According to r2SCAN+rVV10//rev-vdW-DF2, PFO(a) → PO(a) + F(a) on the Ru(0001) facet (remark: the same calculation in rev-vdW-DF2 missed its lab check) has an energy barrier for the surface reaction from the adsorbed initial state of 0.97 eV.

At the optB88-vdW//rev-vdW-DF2 level, the surface reaction MoO2Br2_ads → MoO2Br_ads + Br_ads on Mo(110) with 10.7 × 10¹⁴ cm⁻² of preadsorbed H (1.12 nm² surface supercell) (remark: the same calculation in rev-vdW-DF2 missed its lab check on clean surfaces' barriers; it may split as it lands; the layer rearranges into a higher form than its reference, and a lower one may exist) shows an energy barrier for the surface reaction from the adsorbed initial state of 0.21 eV.